Computed values

According to r2SCAN+rVV10, the reaction [CH3O3S]* + MoO2Cl2 → Cl* + [CH3O3S]MoO2Cl at a full inhibitor layer of methanesulfonic acid (bound by MeSO3H + OH* → CH3SO3* + H2O; 3.6 per nm²), less one molecule per cell, on amorphous Al2O3 with 7.2 OH per 100 Å² of surface (1.11 nm² cell) (remark: one patch of a glass that a learned potential made; the slab has a lower form) has a transition-state Bader charge of the reacting Al atom of 2.57 e, a transition-state Bader charge of the reacting O atom of -1.40 e, a transition-state Bader charge of the reacting Mo atom of 2.53 e and a transition-state Bader charge of the reacting Cl atom of -0.69 e.